compound; symmetry; case; functional; result
Co2AgCu; P2/m; -; DFT (PBEsol); "density of states within about 0.2 eV of the Fermi level 1.059 states/eV per atom; mean Fermi velocity 2.946 10⁵ m/s; spin polarisation near the Fermi level -69.53 %; largest spin moment on one atom 1.668 μB"
AlP3Sc2; No. 187; under 2.5 GPa; DFT-LDA; density of states within about 0.2 eV of the Fermi level 0.191 states/eV per atom